## MoVS2Se2 (P3m1), P substituting for Se (next to 3 Mo), 1 in 8
PBE+D3(BJ) results
electronic density of states near the Fermi level (within about 0.4 eV): 0.422 states/eV per atom
spin polarization around the Fermi energy: -18.43 %
cell spin magnetic moment: 3.285 μB
maximum local spin moment: 0.777 μB

## ThFe3 (R-3m)
PBEsol results
electronic density of states near the Fermi level (within about 0.4 eV): 1.226 states/eV per atom
spin polarization around the Fermi energy: -39.18 %
maximum local spin moment: 2.210 μB

## beta-Cr2N (P-31m)
r2SCAN results
electronic density of states near the Fermi level (within about 0.4 eV): 1.021 states/eV per atom

## TaWMoP3 (P3m1)
PBE results
electronic density of states near the Fermi level (within about 0.4 eV): 0.401 states/eV per atom

## CuZnS4 (P2_1/c)
revTPSS results
electronic density of states near the Fermi level (within about 0.4 eV): 0.348 states/eV per atom

## Hf2ZrCN2 (P-3m1)
PBEsol results
electronic density of states near the Fermi level (within about 0.4 eV): 0.286 states/eV per atom

## Ta3Nb2C5 (C2/m), neutral Ta-on-Nb antisite, 30-atom cell
PBEsol results
electronic density of states near the Fermi level (within about 0.4 eV): 0.328 states/eV per atom

## Si3CGe2 (P3m1), Va_Ge[0] defect (site 2 of 2), 24-atom simulation cell
PBEsol results
electronic density of states near the Fermi level (within about 0.4 eV): 0.253 states/eV per atom

## CaAl2Si2 (P-3m1), Fe_Al defect, site fraction 1/12
PBE results
electronic density of states near the Fermi level (within about 0.4 eV): 0.263 states/eV per atom
spin polarization around the Fermi energy: -15.12 %
cell spin magnetic moment: 3.453 μB
maximum local spin moment: 2.446 μB

## Ge7C (P3m1), Va_Ge[0] defect (site 5 of 7), 32-atom simulation cell
GFN1-xTB (tight binding) results
electronic density of states near the Fermi level (within about 0.4 eV): 0.247 states/eV per atom

## NbCrP (Pnma)
PBE results
electronic density of states near the Fermi level (within about 0.4 eV): 0.786 states/eV per atom
spin polarization around the Fermi energy: 17.87 %
maximum local spin moment: 1.237 μB

## CsCl-type AlPd
PBE results
electronic density of states near the Fermi level (within about 0.4 eV): 0.304 states/eV per atom

## SrPt2 (Fd-3m), Zr substituting for Sr, 1 in 8
revTPSS results
electronic density of states near the Fermi level (within about 0.4 eV): 0.596 states/eV per atom

## W2V2S5Te3 (Cm), Va_S[0] defect (site 2 of 5), 24-atom simulation cell
PBE+D3(BJ) results
electronic density of states near the Fermi level (within about 0.4 eV): 0.518 states/eV per atom
spin polarization around the Fermi energy: -2.92 %
cell spin magnetic moment: 1.504 μB
maximum local spin moment: 0.424 μB

## B1 lanthanum monotelluride, Sc_La defect, site fraction 1/16
PBE results
electronic density of states near the Fermi level (within about 0.4 eV): 0.759 states/eV per atom

## Ge2Si3C3Sn2 (P3m1), Li_i[0] defect, 30-atom simulation cell
PW91 results
electronic density of states near the Fermi level (within about 0.4 eV): 0.141 states/eV per atom

## zirconium nitride (P6_3/mmc), N_i[0] defect, 36-atom simulation cell
PBEsol results
electronic density of states near the Fermi level (within about 0.4 eV): 0.253 states/eV per atom

## AuGaAl (I-4m2), at a (001) biaxial strain of +4.5%
PBEsol results
electronic density of states near the Fermi level (within about 0.4 eV): 0.314 states/eV per atom

## Y2Hf2ZrTi3 (Fmm2)
PW91 results
electronic density of states near the Fermi level (within about 0.4 eV): 1.307 states/eV per atom

## Ti2NbAlC2 (P3m1), neutral Nb vacancy (3-fold site), 48-atom cell
r2SCAN results
remark: doubtful: the average over energy may be far from the value at the Fermi level itself, and can even change the other way
electronic density of states near the Fermi level (within about 0.4 eV): 0.350 states/eV per atom

## Mn3Si (Fm-3m), neutral Si vacancy, 32-atom cell
PBEsol results
remark: doubtful
electronic density of states near the Fermi level (within about 0.4 eV): 0.922 states/eV per atom
spin polarization around the Fermi energy: 72.53 %
cell spin magnetic moment: 4.269 μB
maximum local spin moment: 2.467 μB

## AuGa (Pnma)
LDA results
electronic density of states near the Fermi level (within about 0.4 eV): 0.239 states/eV per atom

## Zr2As3Se (P4mm), S_Se defect, site fraction 1/4
r2SCAN+rVV10 results
electronic density of states near the Fermi level (within about 0.4 eV): 0.209 states/eV per atom

## AgAu7 (Fm-3m), Pd_Au defect (next to 2 Ag and 10 Au), site fraction 1/28
r2SCAN results
electronic density of states near the Fermi level (within about 0.4 eV): 0.264 states/eV per atom